Simulation summary

We ran PBE on CdZnAl2Ga2O8 (C2/m) and found that its E_mix (ref. CdZnGa4O8 and CdZnAl4O8, both C2/m) is 16.65 meV/atom.